* cubic Cu₃AsS₄ (space group P4̄3m), Ir_Cu center, 1 in 12: optPBE-vdW (remark: doubtful: it includes the strain energy of another functional's geometry) substitution energy E_sub 1.11 eV
* trigonal Co₂AgCu₂ (space group P3m1): HSE12 density of states N(E) averaged over approximately EF ± 0.4 eV 0.252 states/eV per atom, spin polarization near the Fermi level -16.99 %, largest local spin magnetic moment μ_spin 2.253 Bohr magnetons
* WAs2 (space group C2/m): LDA density of states N(E) averaged over approximately EF ± 0.2 eV 0.398 states/eV per atom
* rhombohedral CdIn₂GeO₆ (space group R3), Hᵢ⁰ center, 40-atom cell: r²SCAN largest host-atom relaxation distance 0.199 angstrom